DFT results

r²SCAN run on silicon diselenide (SiSe2) (space group P3221) finished: lowest optical phonon at the zone centre (negative if imaginary) = 36.28 cm⁻¹, mean electronic relative permittivity = 6.698, long-wavelength refractive index (mean over directions) = 2.588, birefringence (extraordinary less ordinary index) = 0.203
HSE run on LaNi3Cu2 (space group P6/mmm), -2.4% biaxial strain in the (0001) plane finished: density of states within about 0.2 eV of the Fermi level = 0.314 states/eV per atom, energy relative to the unstrained cell = 14.01 meV/atom, mean in-plane stress, positive in tension = -6.735 GPa